NiLaSi2 (space group R-3m) (on the lattice of SrNiSi2) was studied in r2SCAN+rVV10, where its calculated energy gap equals 0.00 eV.
Within N12-SX, Zn2Hg2BeSe5 (space group I-4m2) (+2.4% uniaxial strain along [100]) is found to have a calculated energy gap of 1.32 eV.
Ir5Rh (space group P4/mmm) was studied in TASK, where its electronic density of states near the Fermi level (within about 0.2 eV) equals 0.907 states/eV per atom.
magnesium cyanamide (MgCN2) (space group P63/mmc) (-3.6% uniaxial strain along [1-100]) was studied in B3LYP, where its calculated minimum direct energy gap equals 5.629 eV.